Task: estimate the transition-state theory on RPBE//r²SCAN+rVV10 result for the reaction NMe2* → NMe* + CH3* (ligand's decomposition on a metal; following HNMe2 → NMe2* + H) on bare Mo(110) (1.12 nm² cell).
Answer: log10 of the rate constant in s⁻¹ at 100 °C -4.6, log10 of the rate constant in s⁻¹ at 200 °C -0.8, log10 of the rate constant in s⁻¹ at 300 °C 1.7 and log10 of the rate constant in s⁻¹ at 400 °C 3.4

Task: estimate the DFT-r2SCAN result for an In atom (bonded to 5 O; 3.63 Å from the defect) at an O vacancy holding one H (charge -1; as H on metal; the missing O was bonded to 1 In and 2 Ga; nearest metals Ga at 1.6 Å, In at 1.6 Å, Ga at 2.2 Å, In at 3.1 Å and Ga at 3.6 Å) in melt-quenched amorphous InGaZnO4 (quench rate 3 K/ps) (remark: such values missed their lab check, which had only other elements; a learned potential made the glass; metals trap two of the electrons, and in HSE06 such forms are almost never as stable as charge +1; the sign means little, as η is near 1).
Answer: nuclear quadrupole interaction constant C_Q(¹¹⁵In) -254 MHz and asymmetry parameter of the nuclear quadrupole interaction 0.90

Task: estimate the ωB97X-D3(BJ) result for gaseous RhH(CH3O)Cp(CO).
Answer: μ 3.45 D

Q: What does transition-state theory on HSE06-D3(BJ)//r²SCAN+rVV10 give for the reaction O-[C3H9Si]* + WCl5 → O-WCl4* + [C3H9Si]Cl at a full inhibitor layer of (dimethylamino)trimethylsilane (bound by SiMe3(NMe2) + H* → SiC3H9* + C2H7N; 2.8 per nm²), less one molecule per cell, on non-crystalline SiO2 with 4.1 surface OH groups per square nanometer (10 Pa gas pressure, 1.45 nm² cell) (remark: not checked against measurements; an unconfirmed saddle; one patch of a glass that a learned potential made; the slab has a lower form; with estimated vibrations)?
A: The log10 of the net rate per site in s⁻¹ at 250 °C, ignoring competing reactions is -9.1, the log10 of the net rate per site in s⁻¹ at 400 °C, ignoring competing reactions is -7.2 and the log10 of the net rate per site in s⁻¹ at 550 °C, ignoring competing reactions is -5.9.

Q: What does r²SCAN+rVV10//rev-vdW-DF2 give for AlH2(CH3CH(CH3)O)* decomposition to AlH2* and CH3CH(CH3)O* on the aluminum-terminated (110) surface of Al3Ti (remark: this method puts whole depositions too far uphill)?
A: The reaction energy relative to isolated adsorbed species, without coadsorbate interactions is 0.43 eV.

Task: estimate the HSE06-D3(BJ)//r²SCAN+rVV10 result for the reaction MoCl5 → MoCl4* + Cl* at a full inhibitor layer of bis(dimethylamino)dimethylsilane (bound by SiMe2(NMe2)2 + H* → SiC4H12N* + C2H7N; 2.0 per nm²), less one molecule per cell, on amorphous TiO2 with 4.1 OH per nm² (1.46 nm² cell) (remark: not checked against measurements; a product has no bond to the surface, and might desorb; one patch of a glass that a learned potential made).
Answer: reaction energy from the separated reactants to the adsorbed products -2.13 eV

Q: What does ωB97M-V//ωB97X-D3(BJ) give for gaseous PGMEA (name: 1-methoxy-2-propyl acetate) (remark: the ion is at best metastable)?
A: The C 2p contribution to the orbital occupied by the extra electron in the fragmented anion is 86 %, the H 1s contribution to the orbital occupied by the extra electron in the fragmented anion is 8 % and the excess-electron orbital RMS radius, dissociated anion is 1.4 Å.

Task: estimate the HSE06 on r²SCAN geometries result for Sb on C's site at the coherent twin boundary on (111) in C (space group Fd-3m) (charge 0, with its carrier, as in a heavily doped crystal) (remark: not checked against measurements; the cell has little or no gap).
Answer: segregation energy at the site closest to the fault plane (negative = bound) -0.283 eV

Task: estimate the DFT-r2SCAN result for Ni self-interstitial migration along the CsCl-type NiAl Σ3[1-10](112) STGB (remark: not checked against measurements).
Answer: migration energy barrier in the [1-10] direction 0.10 eV, migration energy barrier in the [11-1] direction 0.98 eV, migration barrier along the easiest direction, referenced to bulk -0.12 eV and migration barrier in the easiest direction minus the bulk's, plus the segregation energy -1.32 eV

Q: What does r²SCAN-D4//ωB97X-D3(BJ) give for electron-impact ion-pair formation from gas-phase CFBrI giving CBrI⁺ and F⁻ (remark: not checked against measurements)?
A: The thermochemical onset at 0 K is 9.40 eV.

Task: estimate the DFT-PBEsol result for polar orthorhombic (Pca2_1) HfO2, Si on 6.25% of cation sites, dopants filling adjacent cation planes in turn, planes normal to the polar phase's c axis (Hf30Si2O64 cell relaxed to zero stress, spatially uniform P reversal passing through the tetragonal configuration) (remark: not checked against measurements; the tetragonal structure is distorted).
Answer: ferroelectric switching barrier 24.6 meV per formula unit, energy difference between the reversed and initial states at fixed dopant positions 0.0 meV per formula unit and ferroelectric polarization P_s along c, half of the total reversal 2P_s 46.2 μC/cm2

Task: estimate the DFT-HSE06 result for the point defect P_Hf in monoclinic HfO2 (net charge -1, off-centre P in the optimised geometry).
Answer: interatomic distance between P and the 4th nearest of the oxygen atoms neighboring it or its starting position 2.72 Å, longitudinal spring constant between phosphorus and its 4th nearest oxygen atom among the neighbors of its relaxed and initial positions -0.4 eV/Å², interatomic distance between P and the 5th nearest of the oxygen atoms neighboring it or its starting position 2.77 Å, longitudinal spring constant between phosphorus and its 5th nearest oxygen atom among the neighbors of its relaxed and initial positions -0.3 eV/Å², interatomic distance between P and the 6th nearest of the oxygen atoms neighboring it or its starting position 2.78 Å and longitudinal spring constant between phosphorus and its 6th nearest oxygen atom among the neighbors of its relaxed and initial positions -0.6 eV/Å²

Task: estimate the non-spin-polarized r²SCAN+rVV10//rev-vdW-DF2 result for the reaction Ru(acac)* + H* → Ru* + Hacac* on Ru(0001) (Hacac: acetylacetone (enol), acac: acetylacetonate) (remark: the same calculation in rev-vdW-DF2 missed its lab check; these minima needn't be the lowest).
Answer: E_TS − E_min, with min the local minimum just before the transition state 1.462 eV and reverse E_a from the product-side minimum next to the TS 0.253 eV

Task: estimate the DD-r²SCAN result for Y on La's site in hexagonal La2O3 (space group P-3m1) (in its lowest form at each charge) (remark: the supercell may bias an open shell's anisotropy; not checked against measurements).
Answer: dE_f/dε_∥ ((001) biaxial strain, tension positive, charge state +1, E_F = E_VBM) 24 meV/%, strain sensitivity of the defect formation energy under [100] uniaxial tensile stress, signed minimum over orientations (q = +1, Fermi level at VBM) -9 meV/% and maximum strain derivative of the defect formation energy over orientations, uniaxial tension along [100], charge state +1, Fermi level at the VBM 16 meV/%

Q: What does optB86b-vdW on r²SCAN geometries give for the point defect W_Al in RuAl (space group Pm-3m) (rich limits from the elemental reference phases or the onset of spontaneous vacancy formation, neglecting secondary compound phases) (remark: not checked against measurements)?
A: The heat of solution of bulk tungsten at the Ru-rich limit is -0.91 eV and the heat of solution of bulk tungsten at the Al-rich limit is 0.35 eV.

Q: What does LAK on r²SCAN geometries give for an O atom (neighbours Ga at 1.82 Å (which has 3 O), In at 2.12 Å (5 O), In at 2.24 Å (6 O); 2.9 Å from the defect) at an O vacancy (charge +1; the missing O was bonded to 1 In and 2 Ga; nearest metals Ga at 1.8 Å, Ga at 2.1 Å, In at 2.6 Å, Ga at 3.3 Å and Zn at 3.6 Å) in amorphous In-Ga-Zn oxide (In:Ga:Zn = 3:2:1) (remark: not checked against measurements; a learned potential made the glass; it may ionize in a larger cell; this form is never the stable one in HSE06)?
A: The isotropic ¹⁷O hyperfine constant a_iso is -57.4 MHz, the oxygen-17 principal hyperfine parameter A of smallest magnitude is -45.5 MHz, the ¹⁷O hyperfine principal value (intermediate in magnitude) is -46.4 MHz and the largest-magnitude principal value of the ¹⁷O hyperfine tensor is -80.2 MHz.